1. a-InGaZnO4 (low density, 5.53 g/cc), O atom (neighbours Zn at 1.92 Å (which has 5 O), In at 2.02 Å (5 O), In at 2.06 Å (4 O); 2.77 Å from the defect) at an O vacancy holding two H (charge 0; as two H on metals; the missing O was bonded to 1 In, 1 Ga and 1 Zn; nearest metals Zn at 2.6 Å, In at 2.6 Å, Ga at 2.7 Å, Zn at 2.9 Å and Zn at 3.2 Å): HSE06 on r²SCAN geometries (remark: such values missed their lab check; a learned potential made the glass) quadrupole coupling C_Q of ¹⁷O 5.55 MHz, field-gradient asymmetry η 0.13